Sb₂Te₃ (antimony(III) telluride), atomically thin sheet, -1% biaxial strain in its plane / PBE+D3(BJ) / ionization energy 4.75 eV
SnSSe, sheet, -1.2% uniaxial strain along a shortest lattice vector / DFT-PBEsol (remark: doubtful) / ionization energy 6.18 eV
BN, sheet, +0.8% biaxial strain in its plane / PW91 / ionization energy 5.89 eV
CrPSe₄, atomically thin sheet / MS2 / ionization energy 5.59 eV
TiSnS4, sheet / DFT-PBE / ionization energy 6.39 eV
GaTe (gallium(II) telluride), atomically thin sheet, -1% biaxial strain in its plane / DFT-PBEsol / ionization energy 4.93 eV
As2Se3, sheet, on the lattice of As2S3 / HSE06@PBE / ionization energy 5.33 eV
Bi₂S₃ (bismuth(III) sulfide), atomically thin sheet / DFT-PBE / ionization energy 6.44 eV
BiSbSe₂Te, atomically thin sheet, -1% biaxial strain in its plane / DFT (r2SCAN) / ionization energy 5.76 eV
Bi₂Te₂Se, atomically thin sheet, +0.8% biaxial strain in its plane / PBE0@PBE / ionization energy 6.09 eV
GeBi₂Te₄, atomically thin sheet, +1.5% biaxial strain in its plane / hybrid DFT (HSE06) (remark: doubtful) / ionization energy 5.70 eV
CrPS4, sheet / PBE+U / ionization energy 5.93 eV
ordered Sb₂S₁.₅Se₁.₅, atomically thin sheet, +1% biaxial strain in its plane / hybrid DFT (HSE06) (remark: doubtful) / ionization energy 6.07 eV
ordered Cd₀.₅Zn₀.₅Cl₂, atomically thin sheet, +2% biaxial strain in its plane / DFT (r2SCAN) / ionization energy 8.34 eV
CrGaS2I2, sheet / PBEsol+U / ionization energy 5.78 eV
CuI, sheet / hybrid DFT (HSE06) / ionization energy 5.53 eV
CdBr₂ (cadmium(II) bromide), atomically thin sheet / PBE+D3(BJ) / ionization energy 6.96 eV
GeSb₂Se₂Te₂, atomically thin sheet, +2.25% uniaxial strain along a shortest lattice vector / WC (remark: doubtful) / ionization energy 5.82 eV
GeBiSbTe₄, atomically thin sheet, +2% biaxial strain in its plane / DFT-PBE (remark: doubtful: the k-points may have missed a band edge, or a crossing of bands) / ionization energy 5.35 eV
InSe, sheet / DFT-PBEsol / ionization energy 5.44 eV
WTe₂ (tungsten telluride), atomically thin sheet / DFT (LDA) / ionization energy 4.96 eV
ordered Hf₀.₅Zr₀.₅Se₂, atomically thin sheet / DFT (r2SCAN) / ionization energy 5.81 eV
ordered WSe₁.₅Te₀.₅, atomically thin sheet, +0.75% uniaxial strain in its plane, at right angles to a shortest lattice vector / DFT-PBEsol (remark: doubtful) / ionization energy 5.24 eV
InTe (indium monotelluride), atomically thin sheet / DFT-PBE / ionization energy 5.03 eV
CdSnSSe, atomically thin sheet / DFT-PBE / ionization energy 4.66 eV
SnCdSe2, sheet, +0.75% uniaxial strain along a shortest lattice vector / DFT-PBE (remark: doubtful) / ionization energy 5.49 eV
BiSbSe₃, atomically thin sheet / DFT-PBEsol / ionization energy 5.61 eV
CaH₂O₂, atomically thin sheet, -3% biaxial strain in its plane / HSE06@PBE / ionization energy 6.31 eV
W3MoS8, sheet, +2% uniaxial strain in its plane, at right angles to a shortest lattice vector / DFT-PBE / ionization energy 5.62 eV
AlN (aluminum nitride), atomically thin sheet / DFT-PBEsol / ionization energy 5.42 eV
GaN, sheet / rSCAN / ionization energy 5.63 eV
InSbSeTe₂, atomically thin sheet / DFT (r2SCAN) / ionization energy 5.70 eV